Calculated properties

When ordered ZnSe₀.₇₅S₀.₂₅ (P-43m) is calculated with HSE06, the calculated VBM–CBM gap is 2.5 eV.
When TaS (tantalum monosulfide) (P6₃/mmc) is calculated with r²SCAN+rVV10, the calculated VBM–CBM gap is 0.0 eV.
When silver zinc aluminum telluride (AgZn₂AlTe₄) (I-42m) is calculated with HSE06, the calculated VBM–CBM gap is 2.1 eV.
Measurements on SiTe (amorphous) find an optical gap of 1.24 eV (mobility edge to mobility edge transition, pump-probe reflectivity). When SiTe (silicon monotelluride) (R3m) is calculated with HSE06, the calculated VBM–CBM gap is 0.1 eV.